adsorbed TiCl4 on amorphous InGaZnO4 at an OH coverage of 6.9 groups per nm², not dissociated, surface concentration 0.86E14 cm-2 | r2SCAN+rVV10 (remark: one small patch, and a learned potential made the glass; the surface is metastable, as it has a lower form; a bond of the surface opens) | sum of the net atomic Bader charges over the adsorbate: -0.44 e | E_vac(after adsorption) − E_vac(before adsorption): 0.87 eV
F⁺ fragment ion production via e⁻ + C2H5F → C2H5 + F⁺ + 2e⁻ in the gas phase, parent molecule: fluoroethane | r2SCAN-D4//ωB97X-D3(BJ) | thermochemical threshold Eth(0 K): 22.15 eV
amorphous indium gallium zinc oxide with an atomic ratio of In:Ga:Zn = 1:2:1, Zn atom (bonded to 4 O; 2.46 Å from the defect) at interstitial H (charge +1; as a hydroxyl; nearest metals Zn at 2.5 Å, Zn at 2.5 Å, Zn at 2.5 Å, Ga at 3.2 Å and Ga at 3.2 Å) | r2SCAN meta-GGA (remark: such values missed their lab check; a learned potential made the glass) | nuclear quadrupole coupling constant C_Q of ⁶⁷Zn: -24.4 MHz | quadrupole asymmetry parameter η: 0.81
amorphous WO3 with 4.1 OH/nm² (model of the native oxide on W), reaction MoCl5 → MoCl4* + Cl* at a full inhibitor layer of butanethiol (bound by BuSH + OH* → C4H9S* + H2O; 4.1 per nm²), 1.46 nm² surface unit cell, gas-phase pressure of 10 Pa | transition-state theory on r2SCAN+rVV10 (remark: not checked against measurements; from a constrained structure, not a true saddle; one patch of a glass that a learned potential made; the product can fall back, so it assumes a further step that takes 1 s; with estimated vibrations) | log10 of net reaction events per site per second at 250 °C, disregarding competing reactions: -6.3 | log10 of net reaction events per site per second at 400 °C, disregarding competing reactions: -7.9 | log10 of net reaction events per site per second at 550 °C, disregarding competing reactions: -8.9
Li2AuGa in F-43m, (110) surface orientation, [1-10] transport direction, no grain boundaries, purely diffuse surface scattering | r2SCAN + a Boltzmann size-effect model (remark: not checked against measurements; its bulk resistivity comes from a calculation that missed its lab check) | film resistivity ρ at t = 5 nm, T = 295 K: 15.2 μΩ cm | film resistivity ρ at t = 10 nm, T = 295 K: 12.0 μΩ cm | film resistivity ρ at t = 20 nm, T = 295 K: 10.2 μΩ cm
bare W(110) versus amorphous Si3N4 with 4.3 NH2 and 4.3 NH per nm², initial uptake of triethylaluminium after the inhibitor (dimethylamino)trimethylsilane (100 Pa; a layer with a one-molecule gap in each cell wherever it stays), precursor at 10 Pa | transition-state theory on r2SCAN+rVV10 (no better than guessing on published processes) (remark: this method missed its lab check on sticking probabilities; first steps on ideal surfaces, not a film's selectivity; one patch of a glass that a learned potential made; the slab has a lower form; this approach missed its lab check on selectivity; uptake on W(110) may be too high) | decadic logarithm of the uptake rate ratio r(W(110))/r(Si3N4) at 150 °C: 0.0 | decadic logarithm of the uptake rate ratio r(W(110))/r(Si3N4) at 250 °C: 0.1 | decadic logarithm of the uptake rate ratio r(W(110))/r(Si3N4) at 350 °C: 0.6
S-segregated Rh(111)/TiN(001) coincidence interface, interfacial solute density of one atom per 1.00 nm², 16:11 surface cells in coincidence at 4.3°, TiN side strained by 2.4% and -0.8% | DFT (PBEsol) (remark: the same calculation in r2SCAN missed its lab check; an idealized interface, with no sites tried inside the TiN) | Δ(2γ_int) per solute atom in the Rice-Wang model, solute on the TiN fracture surface (negative = embrittling): 0.13 eV
β-SiC, O_{C}–Va_{C} pair, 3C polytype, charge +1, spin 1/2, about Cs symmetry, nucleus: C with 4 Si at 1.86 to 1.91 Å, 1.88 Å from the atom with the most spin, mean of 2 alike | r2SCAN on HSE06 geometries (remark: in a test radical the isotropic part was over 25% off the all-electron value) | ¹³C Fermi contact term a: 13.5 MHz | ¹³C anisotropic hyperfine parameter b (A∥ = a + 2b): 2.19 MHz
gas-phase dissociation InMeF(dmp)⁺ → InMe(dmp) + F⁺, dmp: 3-dimethylaminopropyl | ωB97M-V//ωB97X-D3(BJ) (remark: not checked against measurements) | energy change on dissociation at 0 K: 15.19 eV
InP, P_{i} defect, charge 0, spin 1/2, about Cs symmetry, nucleus: P with 4 In at 2.55 to 2.58 Å, 3.4 Å from the atom with the most spin, mean of 2 alike | PBEsol on HSE06 geometries | Voronoi spin population of the atom: 0.024 electrons
cubic BN, Ni_{B} defect, neutral defect with 3 unpaired electrons | PBEsol (partly with r2SCAN force constants) + T-matrix and Boltzmann transport (remark: the same calculation in r2SCAN missed its lab check; leaves out scattering by the defect's spin or reorientation; from a small supercell, whose images affect the defect strongly) | 300 K lattice thermal conductivity at a defect density of 1E17 cm-3: 864 W/(m·K) | lattice thermal conductivity at room temperature for a defect concentration of 1 × 10¹⁸ cm⁻³: 834 W/(m·K) | lattice thermal conductivity (LTC) with 1 × 10^19 defects/cm^3 at room temperature: 696 W/(m·K) | phonon thermal conductivity at room temperature and a defect density of 1 × 10²⁰ cm⁻³: 373 W/(m·K) | kL (300 K, defect conc. 1e21 cm⁻³): 118 W/(m·K)
wurtzite-structure GaN with 12.5% cation-site occupancy by silicon and 4.17% charge-compensating metal-site vacancies, 0 GPa, Ga40Si6N48 quasirandom supercell, single configuration | DFT-LDA (remark: the same calculation in HSE06 missed its lab check) | theoretical energy gap (counting any defect levels): 1.37 eV